1. V2InC (P63/mmc), (10-10) surface: r²SCAN γ_surf 1.7 J/m^2
2. BaIn2Al2(100) (I4/mmm, #139): r²SCAN work function 3.6 eV
3. AgCuCdSnS4 (I-4), temperature: 300: Boltzmann equation in r2SCAN average lattice thermal conductivity at 300 K (r2SCAN) 2.08 W/(m·K), smallest principal value of the lattice thermal conductivity tensor at 300 K from the Boltzmann transport equation with r²SCAN 1.90 W/(m·K), κph anisotropy ratio (max/min, 300 K, r2SCAN-BTE) 1.14, average relative linewidth ⟨Γ/ω⟩ at 300 K from the r2SCAN phonon Boltzmann equation 2.63 %, off-diagonal share of the lattice thermal conductivity at 300 K from r2SCAN Boltzmann transport 5.28 %
4. Ru3Rh(10-11) (P6_3/mmc, #194): r²SCAN work function 4.6 eV
5. MnWO4 (P2/c): r2SCAN+U+rVV10 E_form -2.3 eV atom⁻¹; vs lab value: formation enthalpy -1305 kJ/mol (monoclinic, 298 K)
6. InCr(BO3)2 (R-3, #148): r²SCAN r2SCAN BTE mean free path Λ50 at 50% thermal conductivity accumulation at 300 K 105.0 nm, four-phonon scattering fraction for heat-carrying modes at 300 K from the Boltzmann transport equation with r2SCAN 3.2 %, κL(isotopically pure)/κL(natural) − 1 (r2SCAN, 300 K) 0.9 %
7. MoBe (Pm-3m, #221): r²SCAN root mean square Fermi velocity 5.78 10⁵ m/s, ħω_p,a 7.80 eV, b-axis plasma frequency 7.80 eV, intraband plasma frequency for c-axis polarisation 7.80 eV
8. NdFe5Ga7 (Imm2, #44): r²SCAN (remark: 4f levels left out) calculated band gap 0.0 eV
9. NaGaO2 (Pna21), (011) surface: r²SCAN γ_surf 1.2 J/m^2
10. MnFeAl (P4/nmm), (110) surface: r²SCAN γ_surf 1.7 J/m^2
11. MgHfO3 (R-3, #148), wavelength: 589: HSE06 with independent particles α at 589 nm based on the HSE06 electronic structure 0 per μm, independent-particle optical dielectric constant from the HSE06 band structure 3.49, Abbe number from the HSE06 band structure 52.8
12. CuGa3P2Se2 (Fmm2, #42), carriers: electrons: PBEsol, with HSE06's band energies electron mobility μe along the most favorable axis, from full electron–phonon matrix elements 1000 cm2/V·s, density-of-states-mass-weighted electron mobility 86 cm2/V·s, electron transport lifetime τtr 110 fs, abs(S) at ne = 10¹⁸ cm⁻³ (same model) 250 uV/K, acoustic phonon contribution to electron resistivity (to the nearest 5%) 10 %, electron density-of-states effective mass (HSE06) 0.20 m_0